Simulation summary

- NdRu2BeGaGe (P4mm): PBE volume 17.0 Å^3/atom
- NaCaN (P4/mmm): r2SCAN volume 19.6 Å^3/atom